compound; method; remark; activation barrier from the separately adsorbed reactants [eV]
reaction Ru(Cp)* + H* → Ru* + CpH* on Ru(10-11); r²SCAN+rVV10//rev-vdW-DF2; "the same calculation in rev-vdW-DF2 missed its lab check; the path may rise further; only an estimate, as no saddle converged"; 2.42